First-principles data

compound & symmetry & case & theory & remark & result \\
\hline
wurtzite aluminium nitride & P6$_3$mc & sulfur substituting for nitrogen complexed with zirconium substituting for aluminum, most stable configuration of each charge state & DFT (r2SCAN) & not checked against measurements & P$_{min}$ (q = -1, E$_F$ at VBM), lowest principal value of the elastic dipole tensor P$_{ij}$ (P > 0 for expansion) 25.4 eV; intermediate principal value of the elastic dipole tensor (positive = expansive) for charge state -1, Fermi level at the VBM 33.0 eV; largest principal elastic dipole component, q = -1, Fermi level referenced to and set at the VBM (positive sign for lattice dilation) 35.0 eV \\
α-germanium & - & nitrogen at a substitutional site complexed with nitrogen at a substitutional site, most stable configuration of each charge state & DD-r2SCAN & - & minimum principal component of the elastic dipole tensor for q = 0 (positive = expansive) -27.2 eV; P$_2$ (q = 0), elastic dipole tensor eigenvalue with P$_1$ ≤ P$_2$ ≤ P$_3$ (positive for expansion) -27.2 eV; P$_1$ in the 0 charge state (elastic dipole principal values ordered P$_1$ ≥ P$_2$ ≥ P$_3$, positive for dilatation of the crystal) 2.2 eV \\
A-type lanthanum sesquioxide & - & yttrium substituting for lanthanum complexed with a vacancy on the oxygen sublattice, most stable configuration of each charge state & DFT (r2SCAN) & not checked against measurements & minimum principal component of the elastic dipole tensor for q = 0 (positive = expansive) -1.1 eV; P$_2$ (q = 0), elastic dipole tensor eigenvalue with P$_1$ ≤ P$_2$ ≤ P$_3$ (positive for expansion) -0.6 eV; P$_1$ in the 0 charge state (elastic dipole principal values ordered P$_1$ ≥ P$_2$ ≥ P$_3$, positive for dilatation of the crystal) 0.1 eV \\
m-hafnium(IV) oxide & - & lanthanum substituting for hafnium complexed with niobium substituting for hafnium, most stable configuration of each charge state & DFT (r2SCAN) & the supercell may bias an open shell's anisotropy; not checked against measurements & P$_{min}$ (q = -1, E$_F$ at VBM), lowest principal value of the elastic dipole tensor P$_{ij}$ (P > 0 for expansion) 11.0 eV; intermediate principal value of the elastic dipole tensor (positive = expansive) for charge state -1, Fermi level at the VBM 17.3 eV; largest principal elastic dipole component, q = -1, Fermi level referenced to and set at the VBM (positive sign for lattice dilation) 22.2 eV \\
zinc blende indium monophosphide & F$\bar{4}$3m & platinum at an interstitial site, in the most stable geometry along its diffusion pathway & DFT (r2SCAN) & this method missed its lab check & minimum principal component of the elastic dipole tensor for q = 0 (positive = expansive) 4.9 eV; P$_2$ (q = 0), elastic dipole tensor eigenvalue with P$_1$ ≤ P$_2$ ≤ P$_3$ (positive for expansion) 5.9 eV; P$_1$ in the 0 charge state (elastic dipole principal values ordered P$_1$ ≥ P$_2$ ≥ P$_3$, positive for dilatation of the crystal) 7.7 eV \\
cubic diindium trioxide & - & zinc substituting for indium complexed with hydrogen at an interstitial site, most stable configuration of each charge state & DFT (r2SCAN) & not checked against measurements & minimum principal component of the elastic dipole tensor for q = 0 (positive = expansive) -4.5 eV; P$_2$ (q = 0), elastic dipole tensor eigenvalue with P$_1$ ≤ P$_2$ ≤ P$_3$ (positive for expansion) -2.4 eV; P$_1$ in the 0 charge state (elastic dipole principal values ordered P$_1$ ≥ P$_2$ ≥ P$_3$, positive for dilatation of the crystal) 1.1 eV \\
elemental silicon-I & - & zinc at a substitutional site complexed with zinc at a substitutional site, most stable configuration of each charge state & hybrid DFT (HSE06) & - & P$_{min}$ (q = -1, E$_F$ at VBM), lowest principal value of the elastic dipole tensor P$_{ij}$ (P > 0 for expansion) -3.5 eV; intermediate principal value of the elastic dipole tensor (positive = expansive) for charge state -1, Fermi level at the VBM 4.8 eV; largest principal elastic dipole component, q = -1, Fermi level referenced to and set at the VBM (positive sign for lattice dilation) 11.6 eV \\
B4 zinc monoxide & - & silver substituting for zinc complexed with fluorine substituting for oxygen, most stable configuration of each charge state & DD-r2SCAN & not checked against measurements & minimum principal component of the elastic dipole tensor for q = 0 (positive = expansive) 10.1 eV; P$_2$ (q = 0), elastic dipole tensor eigenvalue with P$_1$ ≤ P$_2$ ≤ P$_3$ (positive for expansion) 10.3 eV; P$_1$ in the 0 charge state (elastic dipole principal values ordered P$_1$ ≥ P$_2$ ≥ P$_3$, positive for dilatation of the crystal) 10.5 eV \\